NpSeO5, free-standing 2D crystal by PBEsol -> lattice constant a 4.236 Å, lattice constant b 9.550 Å, height between the outermost atoms 3.236 Å